tantalum niobium nitride Ta2NbN3 (R32), (10-10)-plane biaxial strain: -1.6% / SevenNet-l3i5 (machine-learned potential) / elastic strain energy 12.35 meV/atom / average in-plane normal stress (+ tensile, − compressive) -11.29 GPa